Computed values

crystal	symmetry	system	theory	remark	result	experiment
YLuO3	#161	+1.5% uniaxial strain along [11-20]	PBEsol	doubtful	directional harmonic mean hole mass ⟨1/m_h*⟩⁻¹ 1.727 m_e	-
YSc2In2N5	#1	-	PBE	-	directional harmonic mean hole mass ⟨1/m_h*⟩⁻¹ 0.841 m_e	-
cubic perovskite barium ruthenate	#221	-	PBEsol	doubtful	D(E) averaged from about 0.2 eV below to about 0.2 eV above E_F 0.689 states/eV per atom; largest local spin magnetic moment μ_spin 0.820 Bohr magnetons	-
In3GaO6	#146	-1.6% biaxial strain in the (0001) plane	PBEsol	-	lattice parameter a 5.294 angstrom; lattice parameter c 14.42 angstrom; crystal density 7.261 g cm⁻³; average distance from each atom to its closest neighbor 2.033 angstrom; shortest O nearest-neighbour distance 1.958 angstrom; distance from oxygen to the furthest atom in its first coordination sphere 2.257 angstrom	-
SnGe9	#160	-	r²SCAN	doubtful	D(E) averaged from about 0.2 eV below to about 0.2 eV above E_F 0.025 states/eV per atom	-
LaYCuS4	#107	at 15 GPa	LDA	-	D(E) averaged from about 0.2 eV below to about 0.2 eV above E_F 0.175 states/eV per atom	-
aluminum antimonide	-	+3% biaxial strain in the (110) plane	PBE	-	directional harmonic mean hole mass ⟨1/m_h*⟩⁻¹ 0.129 m_e; total energy per atom referenced to zero strain 17.23 meV atom⁻¹; average of the two in-plane principal stresses (tension taken as positive) 2.920 GPa	unstrained AlSb (zincblende, F-43m): hole mass 0.4 m_e (300 K)
Ni3Cu3Sn2	#160	-	PBE	-	calculated E_gap 0.00 eV	-
LiAsBr4	#12	-	PET-OMAD-S+D3(BJ) (machine-learned potential)	-	mean atomic volume 24.3 Å³/atom	-
Sr2TiPbO6	#38	at 6 GPa	MACE-MPA-0 (machine-learned potential)	-	mean atomic volume 13.6 Å³/atom	-
CaMgS2	Fd-3m	-	PET-MAD-S 1.6 (machine-learned potential)	-	shear sound speed (polycrystalline) 4.131 km/s; Debye temperature derived from elastic moduli 499.9 K	-
HfZrS2Se2	#164	+2% uniaxial strain along [1-100]	HSE06@PBE	-	calculated smallest valence-to-conduction band gap at the same k-point 1.609 eV	-
MgZnPI	#156	+0.8% biaxial strain in the (0001) plane	HSE06	-	calculated E_gap 1.70 eV	-
NbWO5	#107	-	r2SCAN+rVV10	-	D(E) averaged from about 0.2 eV below to about 0.2 eV above E_F 0.273 states/eV per atom	-
CrMoO6	#11	-	rVV10	-	effective mass of electrons 1.72 m_e	-
PbBi2ZrO6	#155	-	PBEsol	-	crystal density 8.280 g cm⁻³; average distance from each atom to its closest neighbor 2.146 angstrom; lattice parameter a 6.131 angstrom; lattice parameter c 15.01 angstrom; avg. NN distance at the Bi site (6 neighbors) 2.353 angstrom	-
ZrTi4N5	#71	+1% biaxial strain in the (001) plane	GFN1-xTB (tight binding)	-	mean atomic volume 9.5 Å³/atom	-
Ag3VF8	#63	-	r²SCAN	-	largest local spin magnetic moment μ_spin 0.880 Bohr magnetons	-
Sc3AuN	Pm-3m	-	revTPSS	doubtful: it includes the strain energy of another functional's geometry	ΔH_f -1.13 eV/atom	-
SnGe	#216	-	LDA	doubtful	D(E) averaged from about 0.2 eV below to about 0.2 eV above E_F 0.057 states/eV per atom	-
Ba2ZrSnO6	#225	-	vdW-DF-C09	doubtful: it includes the strain energy of another functional's geometry	ΔH_f -3.11 eV/atom	-
hcp lutetium	-	-	PBE	-	D(E) averaged from about 0.2 eV below to about 0.2 eV above E_F 1.734 states/eV per atom; mean Fermi speed 2.902 10⁵ m/s	-
MoTiSe3Te	#11	on the lattice of HfTiSe3Te	rev-vdW-DF2	-	average distance from each atom to its closest neighbor 2.617 angstrom; avg. NN distance at the Mo site (6 neighbors) 2.713 angstrom	-
Tl2TiF6	#164	-	HSE06	-	calculated E_gap 4.94 eV	-